r2SCAN+U gives Li2NiTiO4 (P2/c) a net moment of 0.0 μB/atom. DFT-r2SCAN gives CuTlGe$_2$P$_4$ (I$\bar{4}$) a net moment of 0.0 μB/atom. DFT-r2SCAN gives Cd$_6$Ti$_6$O$_{17}$(TeO$_3$) (P1) a net moment of 0.0 μB/atom. DFT-r2SCAN gives the rhodium indium tin selenide Rh$_3$InSnSe$_2$ (R$\bar{3}$m) a net moment of 0.0 μB/atom. DFT-r2SCAN gives Mo3SiP5 (P31m) a net moment of 0.0 μB/atom. DFT-r2SCAN predicts that BaPd3Ga2 (P6/mmm) has a net moment of 0.0 μB/atom. DFT-r2SCAN gives MgTi$_4$C$_2$S (P$\bar{6}$m2) a net moment of 0.0 μB/atom. r2SCAN+rVV10 predicts that NbMoO5Br (Cm) has a net moment of 0.0 μB/atom.